| formula | system | theory | remark | thermochemical onset at 0 K [eV] |
|---|---|---|---|---|
| gas-phase ion-pair formation e⁻ + Cl2 → Cl⁺ + Cl⁻ + e⁻ | parent molecule: chlorine | r2SCAN-D4//ωB97X-D3(BJ) | not checked against measurements | 11.93 |
| the gas-phase dissociative ionization e⁻ + SnH2(OH)2 → SnH2(OH)⁺ + OH + 2 e⁻ | - | B2GP-PLYP-D3(BJ)//ωB97X-D3(BJ) | not checked against measurements | 11.38 |
| the gas-phase dissociative electron attachment e⁻ + AlH2(OiPr) → AlH2⁻ + OiPr | - | r2SCAN-D4//ωB97X-D3(BJ) | not checked against measurements | 3.80 |
| electron-impact fragmentation of TaCl₅(C₂H₄) gas into the anion TaCl₅⁻ and the cation C₂H₄⁺ | - | ωB97M-V//ωB97X-D3(BJ) | not checked against measurements | 7.81 |
| gas-phase ion-pair formation e⁻ + Sb(iPr)Cl2 → SbCl2⁻ + iPr⁺ + e⁻ | - | ωB97M-V//ωB97X-D3(BJ) | not checked against measurements; a ground state's spin is unsure | 7.63 |
| gas-phase dissociative ionization e⁻ + Si(NMe2)3(OH) → Si(NMe2)3⁺ + OH + 2 e⁻ | - | r2SCAN-D4//ωB97X-D3(BJ) | not checked against measurements | 10.46 |
| gas-phase dissociative electron attachment e⁻ + BCl3(py) → BCl2(py)⁻ + Cl | py: pyridine | ωB97M-V//ωB97X-D3(BJ) | not checked against measurements | 2.90 |
| gas-phase electron-impact dissociative ionization e + ZrOCl → ZrCl⁺ + O + 2e | - | r2SCAN-D4//ωB97X-D3(BJ) | not checked against measurements | 14.49 |
| the gas-phase dissociative electron attachment e⁻ + WF4 → WF3 + F⁻ | - | r2SCAN-D4//ωB97X-D3(BJ) | not checked against measurements; a ground state's spin is unsure | 2.27 |
| gas-phase dissociative ionization e⁻ + IrCp(CO)(PH3) → Ir(CO)(PH3)⁺ + Cp + 2 e⁻ | - | ωB97M-V//ωB97X-D3(BJ) | not checked against measurements | 11.51 |
| reaction CHF₂Cl(g) + e⁻ → CHFCl(g) + F⁻(g) | - | CCSD(T)//ωB97X-D3(BJ) | not checked against measurements | 1.70 |
| LaCl₃⁻ + PH₃ channel of dissociative attachment to LaCl₃(PH₃) in the gas phase | - | CCSD(T)//ωB97X-D3(BJ) | not checked against measurements | -0.83 |
| gas-phase dissociative electron attachment e⁻ + SiMe2(OMe)2 → SiMe2(OMe) + OCH3⁻ | - | r2SCAN-D4//ωB97X-D3(BJ) | not checked against measurements | 3.46 |
| reaction TaF₂Cl₂(g) + e⁻ → TaF₂Cl(g) + Cl⁻(g) | - | PBE0-D3(BJ)//ωB97X-D3(BJ) | not checked against measurements | 0.80 |
| gas-phase dissociative ionization e⁻ + MoO2Cl(OtBu) → MoO2(OtBu) + Cl⁺ + 2 e⁻ | - | B2GP-PLYP-D3(BJ)//ωB97X-D3(BJ) | not checked against measurements | 17.36 |
| gas-phase dissociative electron attachment e⁻ + MoMe2 → MoMe⁻ + CH3 | - | ωB97M-V//ωB97X-D3(BJ) | not checked against measurements | 1.77 |
| the gas-phase ion-pair formation e⁻ + Si(nPr)Cl → SiCl⁻ + nPr⁺ (rearranged) + e⁻ | - | ωB97M-V//ωB97X-D3(BJ) | not checked against measurements | 9.00 |
| the gas-phase ion-pair formation e⁻ + MgCp(NCO) → Mg(NCO)⁺ + Cp⁻ + e⁻ | - | B2GP-PLYP-D3(BJ)//ωB97X-D3(BJ) | not checked against measurements | 9.59 |
| gas-phase dissociative ionization e⁻ + BeMe2 → BeMe⁺ + CH3 + 2 e⁻ | - | r2SCAN-D4//ωB97X-D3(BJ) | not checked against measurements | 11.61 |
| gas-phase electron-impact dissociative ionization e + P₂H₄ → PH₂PH⁺ + H + 2e | parent molecule: diphosphane | CCSD(T)//ωB97X-D3(BJ) | not checked against measurements | 11.19 |
| process e⁻ + Si(CF₃)Cl₂ → SiCl₂ + CF₃⁻ (dissociative attachment, gas phase) | - | r2SCAN-D4//ωB97X-D3(BJ) | not checked against measurements | 0.31 |
| gas-phase dissociative electron attachment e⁻ + SiF3(OiPr) → SiF3⁻ + OiPr | - | B2GP-PLYP-D3(BJ)//ωB97X-D3(BJ) | not checked against measurements | 3.17 |
| gas-phase ion-pair formation e⁻ + 1-C6H12 → nPr⁺ (rearranged) + allyl⁻ + e⁻ | parent molecule: 1-hexene, allyl: allyl radical | CCSD(T)//ωB97X-D3(BJ) | not checked against measurements | 9.97 |
| reaction ZrF₄(g) + e⁻ → ZrF₃(g) + F⁻(g) | - | r2SCAN-D4//ωB97X-D3(BJ) | not checked against measurements | 3.42 |